non-crystalline In–Ga–Zn oxide with [In]:[Ga]:[Zn] = 1:2:1, O atom (of those within 4 Å) whose 1s level changes most at an O vacancy (charge 0)
functional: r2SCAN with a full core hole
remark: such values missed their lab check; a learned potential made the glass; some sites include a lasting rearrangement of the glass
site-to-site scatter of the normalized first moment of the O K-edge absorption spectrum (1σ, 32 sites): 0.25 eV
mean O K-edge absorption centroid energy of the 7 O atoms bonded to 2 Ga and 1 Zn (window 528–548 eV, broadening 1 eV, energy scale calibrated to the measured peak of ZnO): 538.77 eV
mean O K-edge absorption centroid energy of the 3 O atoms bonded to 2 In and 1 Ga (window 528–548 eV, broadening 1 eV, energy scale calibrated to the measured peak of ZnO): 538.37 eV
mean O K-edge absorption centroid energy of the 4 O atoms bonded to 1 In and 2 Ga (window 528–548 eV, broadening 1 eV, energy scale calibrated to the measured peak of ZnO): 538.64 eV
O K-edge XAS centroid (528–548 eV, 1 eV broadening, calibrated to the measured ZnO peak, averaged over the 9 O sites bonded to 1 In, 1 Ga and 1 Zn): 538.62 eV
O K-edge XAS centroid (528–548 eV, 1 eV broadening, calibrated to the measured ZnO peak, averaged over the 3 O sites bonded to 1 In, 1 Ga and 2 Zn): 538.65 eV